r2SCAN ΔSCF on r2SCAN+rVV10 geometries run on bare TiN(100), Cl atom (bonded to Mo, and to Ti of the surface; one of 4 alike) of intact adsorbed MoCl5, coverage 0.86 per nm² (remark: not checked against measurements; may be in another magnetic state) finished: Cl 2p3/2 binding energy shift relative to Cl bonded to H in gas-phase HCl (work function of the adsorbate-free surface added) = -6.07 eV, Cl 2p3/2 CLS in the initial-state approximation, relative to Cl bonded to H in gas-phase HCl, after addition of the adsorbate-free slab's work function = -2.04 eV, final-state term of ΔBE(Cl 2p3/2) vs. Cl bonded to H in gas-phase HCl, after adding the work function Φ of the adsorbate-free surface = -4.03 eV
transition-state theory on r2SCAN+rVV10 run on amorphous HfO2 with 6.7 OH per nm², reaction O-H* + MoO2Cl2 → O-MoO2Cl* + HCl at a full inhibitor layer of (dimethylamino)trimethylsilane (bound by SiMe3(NMe2) + H* → SiC3H9* + C2H7N; 2.5 per nm²), 1.19 nm² cell, gas at 10 Pa (remark: not checked against measurements; an unconfirmed saddle; one patch of a glass that a learned potential made; with estimated vibrations) finished: activation energy for reaction out of the adsorbed state from the Arrhenius equation at 400 °C = 0.88 eV, log₁₀ of the Arrhenius prefactor for the surface reaction starting from the adsorbed state, in s⁻¹, at 400 °C = 13.2, log10 k_fwd (k_fwd in s⁻¹, adsorbed reactant) at 400 °C = 6.6, log10 of the reactive sticking probability at 400 °C = -2.6
PBEsol on rescaled r2SCAN geometries run on Ag (space group Fm-3m), unsupported (110) film with a thickness of 1.74 nm, made, 12 monolayers finished: density of states at the Fermi level = 0.289 states/(eV atom)
r2SCAN+rVV10 run on hydroxylated α-cristobalite SiO2(101) (single silanols, 4.9 OH/nm²), band of the bend of SH bonded to Hf (mixed with the torsion of OH bonded to Si; one mode per cell) at the reacting site after the step O-HfCl3* + H2S → O-HfCl2(SH)* + HCl (earlier: HfCl4 binds at O-H and loses Cl as HCl), 1.6 nm² supercell (remark: such values missed their lab check in r2SCAN+rVV10; the product may have lower forms) finished: harmonic normal-mode frequency = 611 cm⁻¹, vibrational wavenumber in the harmonic approximation with hydrogen exchanged for deuterium = 444 cm⁻¹